Simulation summary

PBEsol on HSE06 geometries predicts that a pair made of a Mg-for-Si substitution and interstitial H in β-silicon nitride (charge 0, spin 1/2, about Cs symmetry, nucleus: N with 3 Si at 1.74 to 1.77 Å, 2.83 Å from the atom with the most spin, mean of 2 alike) has an isotropic ¹⁴N hyperfine coupling a of 4.21 MHz, an axial ¹⁴N hyperfine coupling b (A∥ = a + 2b) of 5.26 MHz, a quadrupole coupling eQVzz/h of ¹⁴N of -1.30 MHz and a net spin on the atom (in its Voronoi cell) of 0.100 electrons.